Simulation summary

Formula & Symmetry & Functional & Volume [Å3/atom] \\
\hline
AlMo₂W & No. 131 & r2SCAN & 15 \\
Ge₃O₆Sn & No. 146 & optB88-vdW & 15 \\